Calculated properties

We ran DFT-r2SCAN on Ni6Cu2C (space group Fm-3m) and found that its crystal density is 8.850 g cm⁻³, its mean distance to the closest neighbouring atom is 2.001 Å, its a-axis length is 7.171 Å and its mean distance d_avg of the 12 nearest atoms from the Cu site is 2.536 Å.

We ran DFT-PBEsol on ordered Mg0.25Hg0.5Zn0.25Te (space group P3m1) (lattice fixed to that of CdHg2ZnTe4) and found that its minimum optical phonon frequency ω_min at the Γ point (imaginary modes negative) is 18.99 cm^-1.

We ran r2SCAN+D3(BJ) on Nb2Te (space group P4/nmm) and found that its volume is 21.3 Å^3/atom.

We ran DFT-PBEsol on Pb6S2Se3Te (space group C2/m) (remark: doubtful: the gap is so narrow that the bands may be inverted) and found that its reciprocal of the direction-averaged inverse hole effective mass is 0.103 mₑ.

When YCo2P2 (space group I4/mmm) (biaxial ε∥ = -1.6%, (100) plane) is calculated with SevenNet-l3i5 (machine-learned potential), the minimum optical phonon frequency ω_min at the Γ point (imaginary modes negative) is 156.2 cm^-1.

We ran GFN1-xTB (tight binding) on zinc-blende beryllium telluride (uniaxial strain ε = -1.5% along [110]) and found that its volume is 21.2 Å^3/atom.

When ordered Mg0.2Cd0.8S0.4Se0.6 (space group Imm2) (biaxial ε∥ = -1.5%, (001) plane) is calculated with PET-OMat-S (machine-learned potential), the E_strained − E_unstrained is 1.835 meV atom⁻¹ and the mean biaxial stress (tension positive) is -0.712 GPa.

When Ba2LaBiO6 (space group C2/m) is calculated with DFT-r2SCAN, the volume is 17.0 Å^3/atom.

When Y2Rh3Cu (space group R-3m) is calculated with DFT-r2SCAN, the ρ(300 K) is 29.1 uOhm cm.

We ran DSH on BaCaSbBr (space group R-3m) and found that its calculated energy gap is 3.05 eV.

We ran DFT-r2SCAN on Y2SiS (space group P4/mmm) (lattice fixed to that of Y2SiSe) and found that its calculated energy gap is 0.00 eV.

We ran DFT-r2SCAN on TlP (space group I4/m) (at 1 GPa) (remark: without LO-TO splitting) and found that its highest phonon wavenumber at q = 0 (without LO–TO splitting) is 423 cm^-1.

When ordered InP0.5As0.25Sb0.25 (space group R3m) is calculated with PET-OMat-S (machine-learned potential), the ΔEf is -0.16 eV atom⁻¹.

We ran SevenNet-l3i5 (machine-learned potential) on YRhNiB2C (space group I-4m2) and found that its compression modulus is 187 GPa.

We ran PBEsol+SOC on Sr2CoO2Cl2 (space group I4/mmm) and found that its magnetic moment is 0.34 μ_B/atom.

We ran vdW-DF-cx on KRbLaYTe4 (space group P2/m) and found that its calculated energy gap is 1.36 eV.

When LiYC (space group F-43m) is calculated with DFT-PBEsol, the ΔEf is -0.16 eV atom⁻¹.

When PtCu2Al (space group F-43m) is calculated with HSE12s (remark: without LO-TO splitting), the highest phonon wavenumber at q = 0 (without LO–TO splitting) is 276 cm^-1.

When BaSrZnTeO6 (space group Cm) is calculated with SG4 (remark: doubtful), the reciprocal of the direction-averaged inverse hole effective mass is 1.288 mₑ.

We ran DFT (LDA) on NaPt2Se3 (space group R-3m) and found that its effective mass of electrons is 0.24 mₑ.

When GdIr2Ga2 (space group I4/mmm) (uniaxial strain ε = +2% along [001]) is calculated with PBEsol+U, the average DOS within approximately ±0.2 eV of the Fermi level is 0.521 states/eV per atom, the spin polarisation near the Fermi level is -3.45 % and the max. atomic spin moment ms is 6.929 μ_B.

We ran HSEsol on CaTaO3 (space group Imma) and found that its volume is 12.0 Å^3/atom.

We ran DFT-PBEsol on Sc3CuAl2 (space group P4/mmm) and found that its average DOS within approximately ±0.2 eV of the Fermi level is 0.664 states/eV per atom, its Hill-averaged shear modulus GH is 46.70 GPa, its E_VRH is 118.6 GPa, its C11 is 128.4 GPa, its C12 is 54.32 GPa and its C13 is 75.85 GPa.

We ran DFT-r2SCAN on CaCdHgF6 (space group Imm2) and found that its effective mass of electrons is 0.51 mₑ.

We ran SevenNet-l3i5 (machine-learned potential) on WGe (space group P213) (uniaxial strain ε = -4.5% along [111]) and found that its E_strained − E_unstrained is 15.21 meV atom⁻¹ and its longitudinal stress in uniaxial tension (+) or compression (−) is -6.759 GPa.

We ran DFT-PBEsol on KBrF2 (space group R-3m) (remark: without LO-TO splitting) and found that its highest phonon wavenumber at q = 0 (without LO–TO splitting) is 460 cm^-1.

When BaIr (space group R-3m) (at 2 GPa) is calculated with DFT-r2SCAN (remark: doubtful: the run may have ended in a false, metastable or unconverged electronic or spin state), the magnetic moment is 0.45 μ_B/atom.

When TiAg2In4 (space group P4/mmm) is calculated with PET-MAD-S 1.6 (machine-learned potential) (remark: without LO-TO splitting), the highest phonon wavenumber at q = 0 (without LO–TO splitting) is 187 cm^-1.

When K3YV2O8 (space group P-3m1) is calculated with DFT-PBEsol (remark: without LO-TO splitting), the highest phonon wavenumber at q = 0 (without LO–TO splitting) is 953 cm^-1.

We ran B1WC on ordered In0.25Ga0.75P0.75As0.25 (space group Amm2) (uniaxial strain ε = +0.5% along [001]) and found that its calculated minimum vertical band gap is 1.760 eV.

We ran rVV10 on SnTeS4 (space group P2/m) and found that its volume is 24.4 Å^3/atom.

We ran SevenNet-0+D3(BJ) (machine-learned potential) on Na2La2SSe3 (space group P3m1) and found that its minimum optical phonon frequency ω_min at the Γ point (imaginary modes negative) is 21.38 cm^-1.